Calculated properties

According to r2SCAN, cubic HfTaV₄ (F4̄3m) has an ε at σ_max in tension of 28 % and a theoretical tensile strength σ_max in the cubic [001] direction of 25.0 GPa.

According to r2SCAN, SiC4H8Br4 (P-421c) has a formation energy from the elements of -0.15 eV/atom.

According to AFQMC on cohesion (against r²SCAN), monoclinic Cs₂Ca₂TeO₆ (C2/m) has an auxiliary-field quantum Monte Carlo correction to the cohesive energy of -0.06 eV/atom.

At the r2SCAN level, orthorhombic Sc₂ZnN (Cmcm) shows an incompressibility of 115 GPa.

According to r2SCAN, a (010)-oriented monoclinic Ca₂ScSbO₆ surface (P2₁/c) has a specific surface energy of 1.52 J/m².

At the r2SCAN level, cubic NiMn₂S₄ (Fd3̄m) shows a largest local moment of 3.57 μB, a μ_0M_s of 0.59 T, a magnitude of the spin polarization at the Fermi level of 100 % and an energy of the lowest non-ferromagnetic order relative to the ferromagnetic state of 67 meV per magnetic atom.

According to diffusion Monte Carlo on cohesion (with LDA's fixed nodes), brizziite (sodium antimonate) has a DMC cohesive energy of 4.30 eV/atom.

At the r2SCAN level, tetragonal K₂MgH₄ (I4/mmm) shows a shear modulus G of 19 GPa and a Young modulus of 45 GPa.